DFT-r2SCAN gives 2H-CuAlO2 in P63/mmc (+1.5% biaxial strain in the (10-10) plane) a CBM effective mass of 0.68 mₑ.
DFT-PBEsol gives UCaO4 in R-3m a hole effective mass (harmonic mean over directions) of 1.692 mₑ.
HSE12 gives TeSe2 in No. 92 a strong optical absorption onset E_onset at 10 μm⁻¹ of 1.881 eV, a reflectivity at 589 nm of 47.79 %, a refractive index at 589 nm of 5.099, an absorption index k at 589 nm of 1.367, a refractive index at 193 nm of 0.845 and an absorption index k at 193 nm of 1.647.
DFT-r2SCAN predicts that PtNiAl2 in No. 123 (P4/mmm chemical order, 67% hetero-pairs) has a crystal density of 9.682 g/cm3 and an avg. NN distance rNN of 2.580 Å.
DFT-HSE06 gives Ti5Al2C3 MAX phase (uniaxially strained by +1% along [11-20]) a calculated E_gap of 0.00 eV.
DFT-PBEsol gives PbMgSn2S4 in No. 65 a lowest zone-centre optic mode frequency (negative when imaginary) of 47.32 cm⁻¹.
MACE-MPA-0 (machine-learned potential) gives BaSr2CaSb2O in I4mm (remark: without LO-TO splitting) a highest phonon wavenumber at q = 0 (without LO–TO splitting) of 255 cm⁻¹.
DFT-r2SCAN gives Cs2U2O7 in No. 12 a calculated E_gap of 1.93 eV.
DFT-r2SCAN predicts that ordered Mg0.25Cd0.25Zn0.5O in No. 160 ((11-20) plane strained biaxially by +3%) has a CBM effective mass of 0.20 mₑ.
DFT-PBEsol gives MgLi2SiTe4 in No. 121 a CBM effective mass of 0.34 mₑ.
HSE12s predicts that Ti2Cu3Ni in No. 65 (lattice fixed to that of Ti2Cu3Al) (remark: doubtful: it relaxed to a cell whose proportions differ from the given one's by over 8%) has a net spin moment of 0.66 μ_B/atom.
DFT (LDA) predicts that ordered Cd2SnS1.5Se1.5 in No. 8 (remark: doubtful: it includes the strain energy of another functional's geometry) has an E_f of -0.51 eV/atom.